DFT results

Q: What does PET-OMat-S (machine-learned potential) give for Li3Nb2Ir3B [R3m, #160]?
A: The lowest optical phonon frequency at Γ (imaginary shown as negative) is 36.10 1/cm.

Q: What does rigid-ion Morse (force field) give for SnGeO4 [Cmmm, #65] (+1% biaxial strain in the (001) plane)?
A: The lowest optical phonon frequency at Γ (imaginary shown as negative) is 168.0 1/cm.

Q: What does GFN1-xTB (tight binding) give for In5BN6 [P31m]?
A: The lowest optical phonon frequency at Γ (imaginary shown as negative) is 80.86 1/cm.

Q: What does LDA give for 2H-SiC (-0.5% uniaxial strain along [0001])?
A: The lowest optical phonon frequency at Γ (imaginary shown as negative) is 264.3 1/cm.

Q: What does PBE give for BaSrZr2O6 [Pmm2, #25]?
A: The lowest optical phonon frequency at Γ (imaginary shown as negative) is 44.75 1/cm.

Task: estimate the PBE result for Ga2AlNAs2 [I-4m2, #119].
Answer: lowest optical phonon frequency at Γ (imaginary shown as negative) 76.02 1/cm

Task: estimate the PBEsol result for TiLi2Al [Fm-3m, #225].
Answer: lowest optical phonon frequency at Γ (imaginary shown as negative) 240.6 1/cm

Q: What does PET-MAD-S 1.6+D3(BJ) (machine-learned potential) give for WMoSe4 [P-6m2, #187] (-1.5% biaxial strain in the (0001) plane)?
A: The lowest optical phonon frequency at Γ (imaginary shown as negative) is 20.85 1/cm.

Q: What does LDA give for InGaPSb [Pmm2, #25] (+2% biaxial strain in the (001) plane, other dimensions held)?
A: The lowest optical phonon frequency at Γ (imaginary shown as negative) is 56.97 1/cm.

Task: estimate the PET-OMAD-S+D3(BJ) (machine-learned potential) result for alpha-quartz SiO2 [P3221] (+2% biaxial strain in the (0001) plane, other dimensions held).
Answer: lowest optical phonon frequency at Γ (imaginary shown as negative) 122.8 1/cm

Q: What does PET-OMat-S+D3(BJ) (machine-learned potential) give for InGaSb2 [P3m1, #156]?
A: The lowest optical phonon frequency at Γ (imaginary shown as negative) is 26.45 1/cm.

Task: estimate the PBEsol result for Mg4GeSiO8 [F-43m, #216].
Answer: lowest optical phonon frequency at Γ (imaginary shown as negative) 198.9 1/cm, mean high-frequency relative permittivity 3.212, static refractive index n(0) averaged over directions 1.792 and birefringence (n_e − n_o) 0.000